First-principles data

| crystal | symmetry | functional | remark | result | measured |
|---|---|---|---|---|---|
| hexagonal Co3Nb3GeSi2 | #174 | MACE-MPA-0 (machine-learned potential) | - | Hill-averaged shear modulus G_H 93.90 GPa; Hill-averaged Young's modulus 244.7 GPa; stiffness matrix element C11 292.4 GPa; stiffness matrix element C12 139.4 GPa; stiffness matrix element C13 176.4 GPa; stiffness matrix element C33 298.0 GPa | - |
| trigonal GaInCu2O4 | #164 | MACE-MPA-0 (machine-learned potential) | without LO-TO splitting | highest phonon wavenumber at q = 0 (without LO–TO splitting) 658 cm-1 | - |
| orthorhombic SbBiCl4I4 | #47 | PBE+D3(BJ) | - | cell volume per atom 33.0 A^3/atom | - |
| zinc-blende CdSe | F-43m | mBJ | - | theoretical energy band gap 1.91 eV | band gap = 1.7 eV (zincblende, 300 K) |